First-principles data

HSE06 gives a pair made of an oxygen-site vacancy and an aluminum atom occupying a zirconium lattice site in monoclinic ZrO$_{2}$ (lowest-energy structure taken separately for each charge) (remark: not checked against measurements) a ΔE$_{f}$ (q = -1, E$_{F}$ = E$_{VBM}$) at a hydrostatic volume change ΔV/V$_{0}$ = -1.5% of -85 meV, a ΔE$_{f}$ (q = -1, E$_{F}$ = E$_{VBM}$) at a hydrostatic volume change ΔV/V$_{0}$ = +1.5% of 92 meV, a strain-induced shift in formation energy under -2% in-plane biaxial strain on (001), q = -1, E$_{F}$ = E$_{VBM}$ of -261 meV, a strain-induced shift in formation energy under +2% in-plane biaxial strain on (001), q = -1, E$_{F}$ = E$_{VBM}$ of 148 meV, a formation energy change ΔE$_{form}$ at the VBM for defect charge -1 (uniaxial stress ∥ [100], -1% strain) of 15 meV and a formation energy change ΔE$_{form}$ at the VBM for defect charge -1 (uniaxial stress ∥ [100], +1% strain) of -15 meV.

B2GP-PLYP-D3(BJ)//ωB97X-D3(BJ) predicts that the gas-phase dissociation ZnMe2(PH3) → ZnMe(PH3) + CH3 (remark: not checked against measurements) has a bond dissociation energy at 0 K of 3.09 eV.